First-principles data

Crystal & Space group & Functional & Calculated least direct gap by G0W0 with spin-orbit coupling [eV] & Calculated excess of the least direct gap over the band gap by G0W0 with spin-orbit coupling [eV] \\
\hline
Li2CdGeO4 & I-42m & G₀W₀@r2SCAN (with r2SCAN's spin-orbit coupling added) & 4.91 & 0.19 \\
KTl(SeH)2 & I4/m & G₀W₀@r2SCAN (with r2SCAN's spin-orbit coupling added) & 3.01 & 0.00 \\